| Formula | Space group | Case | Theory | Remark | Result |
|---|---|---|---|---|---|
| CoAs₂O₆ | P-31m, no. 162 | - | PBEsol+DMFT | not the ground state | largest long-lived d-shell local moment in the paramagnetic state 2.896 μB; max. d-shell μ_inst 2.917 μB |
| RbMgCrF₆(11-20) slab | P312, no. 149 | 5.2 Å thick layer | PBEsol+DMFT | - | largest long-lived d-shell local moment in the paramagnetic state 2.911 μB; max. d-shell μ_inst 2.993 μB |
| LaFe₄Al₈ | C2/m, no. 12 | gallium at the aluminum position (10-fold site), on 1 of 16 sublattice sites | PBEsol+DMFT | - | largest long-lived d-shell local moment in the paramagnetic state 1.121 μB; max. d-shell μ_inst 1.988 μB |
| Heusler FeCo₂Ge | Fm-3m, no. 225 | - | PBEsol+DMFT | - | largest long-lived d-shell local moment in the paramagnetic state 2.571 μB; max. d-shell μ_inst 2.760 μB |
| AuNi5Te8 | I-4m2 | - | PBEsol+DMFT | - | largest long-lived d-shell local moment in the paramagnetic state 0.102 μB; max. d-shell μ_inst 1.016 μB |
| Rb₂LiFeF₆ | Fm-3m, no. 225 | - | PBEsol+DMFT | - | largest long-lived d-shell local moment in the paramagnetic state 4.807 μB; max. d-shell μ_inst 4.825 μB |
| Ru₄FeIr₄(110) slab | I4/mmm, no. 139 | 11.3 Å thick layer | PBEsol+DMFT | - | largest long-lived d-shell local moment in the paramagnetic state 1.415 μB; max. d-shell μ_inst 2.243 μB; quasiparticle mass enhancement 1.667 |
| tungsten diphosphide (WP₂) | Cmc2₁, no. 36 | cobalt at the tungsten position, on 1 of 12 sublattice sites | PBEsol+DMFT | - | largest long-lived d-shell local moment in the paramagnetic state 0.270 μB; max. d-shell μ_inst 1.381 μB |
| Zr₆CoSn₂ | P-62m, no. 189 | neutral missing zirconium atom (14-fold site), periodic cell with 27 atoms | PBEsol+DMFT | - | largest long-lived d-shell local moment in the paramagnetic state 0.112 μB; max. d-shell μ_inst 1.474 μB |
| CoAg | P-3m1, no. 164 | - | PBEsol+DMFT | - | largest long-lived d-shell local moment in the paramagnetic state 1.100 μB; max. d-shell μ_inst 1.717 μB; quasiparticle mass enhancement 2.916 |
| V₂W | P-3m1, no. 164 | - | PBEsol+DMFT | - | largest long-lived d-shell local moment in the paramagnetic state 0.266 μB; max. d-shell μ_inst 1.864 μB; quasiparticle mass enhancement 1.265 |
| TaMnIrRh | I-4m2, no. 119 | - | PBEsol+DMFT | - | largest long-lived d-shell local moment in the paramagnetic state 3.042 μB; max. d-shell μ_inst 3.337 μB |
| Zr₆PdIn | Pm-3, no. 200 | - | PBEsol+DMFT | - | largest long-lived d-shell local moment in the paramagnetic state 0.023 μB; max. d-shell μ_inst 0.830 μB |
| Ta₂W₃Mo₄ | P-3m1, no. 164 | hafnium at the molybdenum position (next to 1 Mo, 3 Ta and 4 W), on 1 of 16 sublattice sites | PBEsol+DMFT | - | largest long-lived d-shell local moment in the paramagnetic state 0.063 μB; max. d-shell μ_inst 1.716 μB |
| BaLaMn2S5 | P4/mmm | - | PBEsol+DMFT | not the ground state | largest long-lived d-shell local moment in the paramagnetic state 4.016 μB; max. d-shell μ_inst 4.124 μB |
| CoCr₂SSe₃ | P1, no. 1 | neutral missing selenium atom (site 2 of 3), periodic cell with 28 atoms | PBEsol+DMFT | - | largest long-lived d-shell local moment in the paramagnetic state 2.320 μB; max. d-shell μ_inst 2.900 μB |
| Cu2NiAsS4 | I-42m | - | PBEsol+DMFT | - | largest long-lived d-shell local moment in the paramagnetic state 0.500 μB; max. d-shell μ_inst 1.063 μB; quasiparticle mass enhancement 2.041 |
| Mn₂Fe₃Co | P3m1, no. 156 | - | PBEsol+DMFT | - | largest long-lived d-shell local moment in the paramagnetic state 2.468 μB; max. d-shell μ_inst 2.963 μB |
| Fe₂Co | I4/mmm, no. 139 | neutral missing cobalt atom, periodic cell with 27 atoms | PBEsol+DMFT | - | largest long-lived d-shell local moment in the paramagnetic state 2.287 μB; max. d-shell μ_inst 2.631 μB |
| Nb₃Al₂C | P4₁32, no. 213 | - | PBEsol+DMFT | - | largest long-lived d-shell local moment in the paramagnetic state 0.110 μB; max. d-shell μ_inst 1.696 μB |
| La₆RuNi₄Al₃Sn | P-6m2, no. 187 | - | PBEsol+DMFT | - | largest long-lived d-shell local moment in the paramagnetic state 0.077 μB; max. d-shell μ_inst 1.508 μB |
| YFe₆Ga₆ | Immm, no. 71 | neutral missing iron atom (site 2 of 2), periodic cell with 26 atoms | PBEsol+DMFT | - | largest long-lived d-shell local moment in the paramagnetic state 1.424 μB; max. d-shell μ_inst 2.151 μB |
| Ni₂Co₄PdPt | Pm, no. 6 | - | PBEsol+DMFT | - | largest long-lived d-shell local moment in the paramagnetic state 1.119 μB; max. d-shell μ_inst 1.739 μB; quasiparticle mass enhancement 2.465 |
| Ti2Ta2C3 | P-1 | - | PBEsol+DMFT | - | largest long-lived d-shell local moment in the paramagnetic state 0.068 μB; max. d-shell μ_inst 1.535 μB; quasiparticle mass enhancement 1.065 |
| Mn₂FeCo | I-4m2, no. 119 | - | PBEsol+DMFT | - | largest long-lived d-shell local moment in the paramagnetic state 0.926 μB; max. d-shell μ_inst 2.256 μB; quasiparticle mass enhancement 1.992 |
| La₂Pd₂PAsO₂ | P4mm, no. 99 | tin at the arsenic position, on 1 of 4 sublattice sites | PBEsol+DMFT | - | largest long-lived d-shell local moment in the paramagnetic state 0.035 μB; max. d-shell μ_inst 0.793 μB |
| Pd₅HgSe | P4/mmm, no. 123 | - | PBEsol+DMFT | - | largest long-lived d-shell local moment in the paramagnetic state 0.022 μB; max. d-shell μ_inst 0.680 μB |
| Sr₂CoTcO₆(100) slab | I4/m, no. 87 | 5.5 Å thick layer | PBEsol+DMFT | not the ground state | largest long-lived d-shell local moment in the paramagnetic state 2.782 μB; max. d-shell μ_inst 2.835 μB |
| Y6FeSb2 | P-62m | Sn substituting for Sb, 25% Sn | PBEsol+DMFT | - | largest long-lived d-shell local moment in the paramagnetic state 0.409 μB; max. d-shell μ_inst 1.920 μB |
| CrMn2Pt | P4/mmm | neutral Pt vacancy, 32-atom cell | PBEsol+DMFT | - | largest long-lived d-shell local moment in the paramagnetic state 4.101 μB; max. d-shell μ_inst 4.232 μB |
| stannic sulfide (SnS₂) | Fd-3m, no. 227 | iron at the tin position, 6.25% Fe substitution | PBEsol+DMFT | - | largest long-lived d-shell local moment in the paramagnetic state 2.220 μB; max. d-shell μ_inst 2.555 μB |
| YPd₂Sn | P6₃/mmc, no. 194 | - | PBEsol+DMFT | - | largest long-lived d-shell local moment in the paramagnetic state 0.000 μB; max. d-shell μ_inst 0.714 μB; quasiparticle mass enhancement 1.008 |